Simulation summary

Ni5SbZr (P4/mmm), 121Sb Mössbauer spectrum; r2SCAN; isomer shift at Sb nuclei (InSb standard): 1.63 mm/s; quadrupolar coupling constant at the Sb nucleus: -0.47 mm/s; Vzz at the Sb nucleus: 1.07 ×10²¹ V/m²; Sb-site field-gradient asymmetry parameter: 0.00
Al5Mo (P321); r2SCAN (remark: metallic, and in good metals electrons carry most of the heat); bulk-to-shear modulus ratio: 1.31; longitudinal sound velocity vL: 7.96 km/s; transverse speed of sound: 4.90 km/s; average sound velocity: 5.40 km/s; T_Debye: 650 K; lower limit of lattice thermal conductivity: 1.6 W m⁻¹ K⁻¹
Y2PdS (Cmcm); r2SCAN; unscreened Drude ħω_p: 3.64 eV; smallest principal value of unscreened ħω_p: 1.74 eV; energy of the lowest plasmon mode: 12.31 eV; −ε′/ε″ (633 nm): 0.07; opaque-surface solar absorptance α_sol: 49 %; visible transmittance T_vis at a film thickness of 10 nm: 44 %
BaBiFO2 (P21/m); r2SCAN; mean atomic volume: 21.8 A^3/atom